First-principles data

DFT-PBEsol gives Ba₁₀InAl₁₀Bi (Pmm2) (biaxial ε∥ = +2.4%, (001) plane) a volume of 32.4 Å^3/atom.
PBE+D3(BJ) predicts that AlB₃N₂P₂ (P3m1) (biaxial ε∥ = -2.4%, (0001) plane) has a volume of 10.1 Å^3/atom.
DFT-PBE gives InAlSe3 (P63/mmc) (remark: doubtful) an average DOS within approximately ±0.2 eV of the Fermi level of 0.019 states/eV per atom.
PET-MAD-S 1.6+D3(BJ) (machine-learned potential) predicts that MoWS₂Se₂ (P-6m2) (biaxially strained by +1.5% in the (0001) plane, cell otherwise fixed) has an E(ε) − E(0) of 7.474 meV/atom and an average in-plane stress (tensile positive) of 3.913 GPa.
DFT (LDA) gives Ge₂Ga₂O₅ (P-3m1) (remark: doubtful: it includes the strain energy of another functional's geometry) a formation energy per atom of -1.45 eV per atom.
DFT (LDA) gives CrCoCl₆ (R3) a largest local magnetic moment (spin contribution) of 2.606 μB.
DFT (LDA) predicts that 2H delafossite copper indium oxide has a calculated Eg of 0.36 eV.
DFT-PBEsol gives Sr₂GaVO₆ (P4/mmm) a ρ_calc of 5.690 g cm⁻³, a mean nearest-neighbor separation of 2.034 Å, a lattice parameter a of 3.838 Å, a lattice parameter c of 7.764 Å and an average distance from the Ga site to its 6 nearest neighbors of 1.968 Å.
GFN1-xTB (tight binding) gives B₄N₃As (Pmm2) (at the lattice parameters of B₄N₃P) an average DOS within approximately ±0.2 eV of the Fermi level of 0.132 states/eV per atom.
PBE+D3 predicts that SnGeO4 (Pmn21) (+2% biaxial strain in the (010) plane) has a calculated smallest direct gap of 0.497 eV.
PET-OMat-S (machine-learned potential) gives CoPdGeSi (P4mm) a formation energy per atom of -0.29 eV per atom.
DFT-PBEsol gives Cd₃ZnSe₄ (P3m1) a lattice parameter a of 4.207 Å, a lattice parameter c of 13.87 Å, a ρ_calc of 5.614 g cm⁻³, a mean nearest-neighbor separation of 2.558 Å, a shortest Cd–neighbor distance in the first coordination shell of 2.607 Å and a longest Cd–X distance (X = first-shell neighbor) of 2.630 Å.
DFT-PBE predicts that Ga₂PAs (F-43m) (remark: doubtful: it includes the strain energy of another functional's geometry) has an energy difference ΔE with respect to the R3m ordered configuration of -0.016 meV/atom.
revTPSS predicts that Li₂MnV₃O₈ (R3m) (-1.5% [0001] uniaxial strain) has a hole effective mass (harmonic mean over directions) of 2.009 mₑ and a largest local magnetic moment (spin contribution) of 4.192 μB.
GW (G0W0@PBE) gives LaScAl₂O₆ (P4/mmm) a calculated smallest direct gap of 4.323 eV.
DFT-PBE gives Y₂Mn₃Ge₅ (Ibam) a largest local magnetic moment (spin contribution) of 2.080 μB.